formula	symmetry	method	average volume per atom [A^3/atom]
cubic CaScTcH6	F-43m	r²SCAN	9.2